{"compound": "TaNb2Se6", "space_group": "C2/m", "method": "PBEsol", "density of states within about 0.2 eV of the Fermi energy [states/eV per atom]": 0.435}
{"compound": "MoCo2", "space_group": "Fd-3m", "system": "uniaxially strained by +0.75% along [001]", "method": "BLYP", "density of states within about 0.2 eV of the Fermi energy [states/eV per atom]": 1.665, "spin polarisation in the vicinity of the Fermi level [%]": -19.66, "largest local spin magnetic moment μ_spin [μB]": 0.574}